Calculated properties

1. low-density amorphous InGaZnO4 (5.53 g/cm³), Zn atom (bonded to 4 O; 2.48 Å from the defect) at an O vacancy (charge +2; the missing O was bonded to 1 Ga and 2 Zn; nearest metals Zn at 2.2 Å, Ga at 2.3 Å, Zn at 2.5 Å, Zn at 3.1 Å and Ga at 3.7 Å): r2SCAN (remark: not checked against measurements; a learned potential made the glass; without the cell's charged background, about 0.2 eV higher per unit of positive charge; with the core hole its sign may differ) initial-state Zn 1s binding energy relative to the average for zinc in the defect-free film 0.17 eV, initial-state Zn 1s core-level shift (CLS) from the same atom's binding energy in the pristine structure 0.54 eV